Computed values

B2GP-PLYP-D3(BJ)//ωB97X-D3(BJ) gives the gas-phase dissociative electron attachment e⁻ + CF3COMe → CF3⁻ + CH3CO (parent molecule: 1,1,1-trifluoroacetone) (remark: not checked against measurements) a thermochemical threshold energy at 0 K of 1.82 eV.

ωB97M-V//ωB97X-D3(BJ) predicts that the gas-phase dissociative ionization e⁻ + InBr3(NHMe2) → InBr3⁺ + HNMe2 + 2 e⁻ (remark: not checked against measurements) has a thermochemical threshold energy at 0 K of 11.62 eV.

B2GP-PLYP-D3(BJ)//ωB97X-D3(BJ) predicts that the YCl3⁺ + NH3 + 2e⁻ channel in electron ionization of gas-phase YCl3(NH3) (remark: not checked against measurements) has a thermochemical threshold energy at 0 K of 12.12 eV.

PBE0-D3(BJ)//ωB97X-D3(BJ) gives the reaction GaCl2(NH3)(g) + e⁻ → GaCl(NH3)⁻(g, weakly bound fragment complex) + Cl(g) (remark: not checked against measurements) a thermochemical threshold energy at 0 K of 2.54 eV.

CCSD(T)//ωB97X-D3(BJ) predicts that the gas-phase dissociative ionization e⁻ + InMe2(PH3) → InMe(PH3) + CH3⁺ + 2 e⁻ (remark: not checked against measurements) has a thermochemical threshold energy at 0 K of 10.94 eV.

B2GP-PLYP-D3(BJ)//ωB97X-D3(BJ) gives the gas-phase ion-pair formation e⁻ + TiCl3(NMe2) → TiCl3⁻ + NMe2⁺ + e⁻ (remark: not checked against measurements; a ground state's spin is unsure; the ion is taken intact, though it has a lower isomer) a thermochemical threshold energy at 0 K of 10.20 eV.

ωB97M-V//ωB97X-D3(BJ) gives the BH2⁺ + OH + 2e⁻ channel in electron ionization of gas-phase BH2(OH) (remark: not checked against measurements) a thermochemical threshold energy at 0 K of 14.68 eV.

ωB97M-V//ωB97X-D3(BJ) gives the gas-phase ion-pair formation e⁻ + PMe2(NHMe) → PMe2⁻ + NHMe⁺ (rearranged) + e⁻ (remark: not checked against measurements) a thermochemical threshold energy at 0 K of 8.58 eV.